reaction SiH4* → SiH3* + H* on Si-terminated tetragonal MoSi2(112) precovered with 4.0 PF3 per nm², slab cell with a surface area of 1.24 nm² by harmonic transition-state theory on r²SCAN+rVV10//rev-vdW-DF2 (remark: the same calculation in rev-vdW-DF2 missed its lab check on clean surfaces' barriers; the surface itself rearranges; the layer rearranges into a lower form than its reference; an adsorbed state may be short-lived; the layer has a lower arrangement that the search missed; counts from the reactant's rearranged layer; the top may be too high, as its layer is in a higher form than the reactant's; the search may have missed a lower arrangement of the layer) => 200 °C forward rate constant, log10(k/s⁻¹) 4.3, 300 °C forward rate constant, log10(k/s⁻¹) 5.6, 400 °C forward rate constant, log10(k/s⁻¹) 6.5
surface reaction Co(CH2CHCH2)(CO)3(ads) → Co(CO)3(ads) + CH2CHCH2(ads) on Co/Si-terminated CoSi(100) with preadsorbed Si at a coverage of 14.1 nm⁻², slab cell with a surface area of 1.56 nm² by harmonic transition-state theory on optB88-vdW//rev-vdW-DF2 (remark: the same calculation in rev-vdW-DF2 missed its lab check on clean surfaces' barriers; the surface itself rearranges; the barrier may be far too high, as the path may not begin at the reactant's lowest pose; DFT didn't follow the whole path; may be too fast, as any rise to the separated fragments isn't counted) => 200 °C forward rate constant, log10(k/s⁻¹) 3.0, 300 °C forward rate constant, log10(k/s⁻¹) 5.0, 400 °C forward rate constant, log10(k/s⁻¹) 6.4
reaction Ru(acac)(CO)2* → Ru(CO)2* + acac* on Al/Ru-terminated RuAl(110), acac: acetylacetonate by harmonic transition-state theory on r²SCAN+rVV10//rev-vdW-DF2 (remark: the same calculation in rev-vdW-DF2 missed its lab check on barriers; DFT didn't follow the whole path; the slab's lower magnetic state isn't used) => 200 °C forward rate constant, log10(k/s⁻¹) 4.1, 300 °C forward rate constant, log10(k/s⁻¹) 5.6, 400 °C forward rate constant, log10(k/s⁻¹) 6.6, base-10 logarithm of the per-site reverse rate constant in s⁻¹ at 300 °C and unit coverages 2.2
the reaction Ir(C2H4)2(Cp)* → Ir(C2H4)(Cp)* + C2H4* on Ir(211) precovered with 1.6 (Cp) per nm², 1.82 nm² cell by harmonic transition-state theory on rev-vdW-DF2 (remark: this method missed its lab check on clean surfaces' barriers; an adsorbate's ring lies on the surface, and has nearly left its metal; may be too fast, as any rise to the separated fragments isn't counted) => 200 °C forward rate constant, log10(k/s⁻¹) 9.2, 300 °C forward rate constant, log10(k/s⁻¹) 10.0, 400 °C forward rate constant, log10(k/s⁻¹) 10.5
the reaction Co(cyclo[C(CHCH3)CHCHCHCH])* → Co* + cyclo[C(CHCH3)CHCHCHCH]* on Co/Si-terminated CoSi2(110) by harmonic transition-state theory on optB88-vdW//rev-vdW-DF2 (remark: the same calculation in rev-vdW-DF2 missed its lab check on barriers; the surface itself rearranges) => 200 °C forward rate constant, log10(k/s⁻¹) 7.4, 300 °C forward rate constant, log10(k/s⁻¹) 8.7, 400 °C forward rate constant, log10(k/s⁻¹) 9.6
the reaction CHCHCHCHCHCO* → CHCHCHCHCH* + CO* on Rh(100) by harmonic transition-state theory on rev-vdW-DF2 (remark: this method missed its lab check on barriers) => 200 °C forward rate constant, log10(k/s⁻¹) 6.6, 300 °C forward rate constant, log10(k/s⁻¹) 7.9, 400 °C forward rate constant, log10(k/s⁻¹) 8.8, base-10 logarithm of the per-site reverse rate constant in s⁻¹ at 300 °C and unit coverages 2.2
reaction Hf(cyclo[CCHCHCHCH])Cl3* → HfCl3* + cyclo[CCHCHCHCH]* on Si-terminated HfSi(210) (axes b < c < a) by harmonic transition-state theory on optB88-vdW//rev-vdW-DF2 (remark: the same calculation in rev-vdW-DF2 missed its lab check on barriers; an adsorbate's ring lies on the surface, and has nearly left its metal; the saddle has no imaginary mode on a rigid slab) => 200 °C forward rate constant, log10(k/s⁻¹) 9.7, 300 °C forward rate constant, log10(k/s⁻¹) 10.3, 400 °C forward rate constant, log10(k/s⁻¹) 10.6
MoF5* dissociation to MoF4* + F* on CO/Mo(110) with 10.7 CO species/nm², slab cell with a surface area of 1.12 nm² by harmonic transition-state theory on RPBE//rev-vdW-DF2 (remark: may be too fast, as any rise to the separated fragments isn't counted; the reactant is unbound in this method, so this means little) => 200 °C forward rate constant, log10(k/s⁻¹) 11.3, 300 °C forward rate constant, log10(k/s⁻¹) 11.5, 400 °C forward rate constant, log10(k/s⁻¹) 11.7
the reaction COH* → CO* + H* on Pt(111) by harmonic transition-state theory on optB88-vdW//rev-vdW-DF2 (remark: the same calculation in rev-vdW-DF2 missed its lab check on barriers) => 200 °C forward rate constant, log10(k/s⁻¹) 3.9, 300 °C forward rate constant, log10(k/s⁻¹) 5.5, 400 °C forward rate constant, log10(k/s⁻¹) 6.6, base-10 logarithm of the per-site reverse rate constant in s⁻¹ at 300 °C and unit coverages -0.1
the reaction Ti(N(CH3)2)2Cl2* → Ti(N(CH3)2)Cl2* + N(CH3)2* on Si-terminated C54-TiSi2(111) precovered with 13.9 H per nm², 1.36 nm² cell by harmonic transition-state theory on RPBE//rev-vdW-DF2 (remark: the surface itself rearranges; the layer rearranges into a higher form than its reference, and a lower one may exist; may include a further rebuilding of the surface; getting through the layer probably has a higher barrier; may be too fast, as any rise to the separated fragments isn't counted; the reactant is unbound in this method, so this means little) => 200 °C forward rate constant, log10(k/s⁻¹) -7.7, 300 °C forward rate constant, log10(k/s⁻¹) -4.8, 400 °C forward rate constant, log10(k/s⁻¹) -2.8
the reaction Al(C2H5)3* → Al(C2H5)2* + C2H5* on Al-terminated θ-CuAl2(001) precovered with 6.2 I per nm², 1.46 nm² cell by harmonic transition-state theory on RPBE//rev-vdW-DF2 (remark: may be too fast, as any rise to the separated fragments isn't counted; the reactant is unbound in this method, so this means little) => 200 °C forward rate constant, log10(k/s⁻¹) -9.7, 300 °C forward rate constant, log10(k/s⁻¹) -6.2, 400 °C forward rate constant, log10(k/s⁻¹) -3.7
the reaction O3* → O2* + O* on Ru(0001) precovered with 5.9 Cl per nm², 1.02 nm² cell by harmonic transition-state theory on RPBE//rev-vdW-DF2 (remark: an adsorbed state may be short-lived; it may split as it lands; no saddle, as the path falls straight to the products) => 200 °C forward rate constant, log10(k/s⁻¹) 12.5, 300 °C forward rate constant, log10(k/s⁻¹) 12.5, 400 °C forward rate constant, log10(k/s⁻¹) 12.5